With HSEsol, we obtain for Sr₃SbBr₃ (Pm3̄m, no. 221) a formation energy of -1.96 eV per atom.

Calculations on Sr2Au(PO4)2 (C2/m) with r²SCAN yield a formation energy of -2.53 eV per atom.